crystal  space group  system  theory  remark  result
baddeleyite-type HfO$_{2}$  -  complex of a Ca-for-Hf substitution and H at an interstitial site ($\mathrm{Ca_{Hf}}$–$\mathrm{H_{i}}$), total spin moment of 1 μB in the -2 charge state and 0 μB in the -3 charge state, with a metastable structure in the -2 charge state  r2SCAN  one charge is never the lowest (negative U); the pair isn't bound at some charges; such barriers missed their lab check, and real ones can be far lower  ΔE$_{b}$ for electron capture, q = -2 (classical, from potential energy curves along the configuration coordinate) 0.00 eV; Marcus barrier for electron capture in charge state -2 0.03 eV
α-Al$_{2}$O$_{3}$  R-3c, rhombohedral  Mn-for-Al substitution (MnAl), total magnetic moment 4 μB for q = 0 and 5 μB for q = -1  HISS  the carrier changes its orbital on the way; from an extrapolated curve; such barriers missed their lab check, and real ones can be far lower  classical hole capture barrier at charge -1 from the configuration coordinate diagram 0.84 eV